Calculated properties

formula  system  theory  remark  mean length of the stretching bonds [Å]
α-cristobalite SiO2(101) surface with 4.9 single silanol groups per nm²  band of the O-H stretch of OH bonded to La (2 modes per cell) at the reacting site before the step La-O-H* + Hf(NMe2)4 → La-O-Hf(NMe2)3* + HNMe2 (earlier: LaCp3 binds at O-H and loses Cp as CpH, then H2O replaces the grafted group's Cp with OH, releasing CpH (twice)), cell area 1.6 nm²  rev-vdW-DF2  other bonds also changed, which the equation doesn't show  0.968
amorphous InGaZnO4 surface carrying 6.9 × 10¹⁴ OH/cm²  band of the O-H stretch of hydrogen-bonded OH bonded to two Zn (one mode per cell) at the reacting site after the step O-H* + Si(OEt)4 → O-Si(OEt)3* + EtOH, cell area 1.2 nm²  rev-vdW-DF2  one small patch, and a learned potential made the glass; the product may have lower forms  0.986